triclinic AuGaCl4 (P-1) was studied in r2SCAN+D3(BJ) (remark: doubtful), where its direction-averaged hole mass m_h (harmonic mean) equals 4.033 m0. Within r²SCAN, ZnAlInS2Te2 (C2) (remark: doubtful) is found to have a direction-averaged hole mass m_h (harmonic mean) of 0.384 m0. Cu4InGaAl2S8 (Amm2) (+2% uniaxial strain along [100], other dimensions held) was studied in PBEsol, where its direction-averaged hole mass m_h (harmonic mean) equals 0.401 m0, its strain energy per atom equals 3.064 meV/atom and its σ (uniaxial, tension positive) equals 2.766 GPa. trigonal Fr2SnH6 (P-3m1) was studied in r²SCAN, where its direction-averaged hole mass m_h (harmonic mean) equals 1.271 m0, its G_H equals 9.86 GPa, its modulus of elasticity (Hill average) equals 24.50 GPa, its second-order elastic constant C11 equals 36.75 GPa and its second-order elastic constant C12 equals 12.30 GPa. Rb2CdGeTe4 (I-42m) was studied in SCAN, where its direction-averaged hole mass m_h (harmonic mean) equals 0.787 m0. Within r2SCAN+rVV10, triclinic CuFeBr2I2 (P1) (-1% equibiaxial strain in (001)) (remark: doubtful) is found to have a direction-averaged hole mass m_h (harmonic mean) of 1.485 m0. rhombohedral CaHfO3 (R-3) was studied in LDA (remark: doubtful), where its direction-averaged hole mass m_h (harmonic mean) equals 1.991 m0. Within LAK, orthorhombic Y3InS6 (Cmc2_1) (-1.5% [100] uniaxial strain) (remark: doubtful) is found to have a direction-averaged hole mass m_h (harmonic mean) of 0.678 m0. Within vdW-DF-C09, trigonal KNiO6I (P312) (-1.2% [0001] uniaxial strain) (remark: doubtful) is found to have a direction-averaged hole mass m_h (harmonic mean) of 3.979 m0. Within PBEsol, rhombohedral Zn3Al2O6 (R3m) is found to have a direction-averaged hole mass m_h (harmonic mean) of 1.268 m0. Within PBEsol, orthorhombic Lu2Al3P3S3 (Pmm2) is found to have a direction-averaged hole mass m_h (harmonic mean) of 1.266 m0. Within r²SCAN, monoclinic Ga3Al3P2Sb4 (Cm) is found to have a direction-averaged hole mass m_h (harmonic mean) of 0.175 m0. rhombohedral Au2TeBr6 (R-3) was studied in r2SCAN+D3(BJ) (remark: doubtful), where its direction-averaged hole mass m_h (harmonic mean) equals 1.361 m0. orthorhombic MgZnGa2Al2O8 (Imm2) (-1.5% equibiaxial strain in (001)) was studied in PBEsol+U (remark: doubtful), where its direction-averaged hole mass m_h (harmonic mean) equals 1.918 m0. monoclinic MgZnPb2P4O16 (C2/m) (at the lattice parameters of MgZnSn2P4O16) was studied in r²SCAN, where its direction-averaged hole mass m_h (harmonic mean) equals 1.945 m0. Within PBEsol, monoclinic Cs2Mg2KTlTe4 (Cm) ([100]–[010] shear strain: +3%) is found to have a direction-averaged hole mass m_h (harmonic mean) of 0.673 m0, a strain energy per atom of 1.368 meV/atom and a shear stress of 0.361 GPa. Within r²SCAN, rhombohedral perovskite LaAlO3 (remark: doubtful) is found to have a direction-averaged hole mass m_h (harmonic mean) of 1.625 m0. triclinic MgGa2S2Se2 (P1) was studied in r²SCAN, where its direction-averaged hole mass m_h (harmonic mean) equals 0.849 m0, its G_H equals 22.40 GPa, its modulus of elasticity (Hill average) equals 56.81 GPa, its ν_VRH equals 0.268 and its polycrystalline longitudinal sound velocity equals 4.299 km/s. tetragonal ordered Hg0.2Cd0.8S (I-4) was studied in optB88-vdW, where its direction-averaged hole mass m_h (harmonic mean) equals 0.225 m0. monoclinic In2GaP2As (Cm) was studied in r²SCAN, where its direction-averaged hole mass m_h (harmonic mean) equals 0.147 m0. monoclinic LiAuH2S2 (Pm) (at 9 GPa) was studied in r²SCAN, where its direction-averaged hole mass m_h (harmonic mean) equals 0.326 m0. Within BEEF-vdW, rhombohedral PdPbBr6 (R-3m) (remark: doubtful: the gap is so narrow that the bands may be inverted) is found to have a direction-averaged hole mass m_h (harmonic mean) of 0.661 m0. orthorhombic LiAlTi2O6 (Pmm2) was studied in r²SCAN, where its direction-averaged hole mass m_h (harmonic mean) equals 1.736 m0. Sr2Nb2O7 (Cmc21) (-3% biaxial strain in the (001) plane) was studied in r²SCAN (remark: doubtful), where its direction-averaged hole mass m_h (harmonic mean) equals 3.018 m0.